Computed values

| Crystal | Space group | System | Method | Remark | Result |
|---|---|---|---|---|---|
| hexagonal lanthanum oxide | P-3m1 | Zr incorporated on the La sublattice paired with the H interstitial, defect charge +2, C1 point symmetry | r²SCAN | the structure may be metastable in r2SCAN; further local modes may be missing | length of the defect's H-O bond 0.988 angstrom; d(H···O) from the defect H to the closest acceptor it faces 1.682 angstrom; total spin moment m_spin 0 μB |
| tetragonal SrTiO3 | I4/mcm | vacancy of Sr next to interstitial H, charge -1, Cs symmetry | RPBE at r2SCAN's lattice | the perfect host has unstable modes in r2SCAN | length of the defect's H-O bond 0.972 angstrom; d(H···O) from the defect H to the closest acceptor it faces 2.589 angstrom |
| monoclinic hafnium oxide | P21/c | Ti incorporated on the Hf sublattice paired with the H interstitial, defect charge 0, C1 point symmetry | r²SCAN | - | length of the defect's H-O bond 0.985 angstrom; d(H···O) from the defect H to the closest acceptor it faces 1.802 angstrom; total spin moment m_spin 1 μB |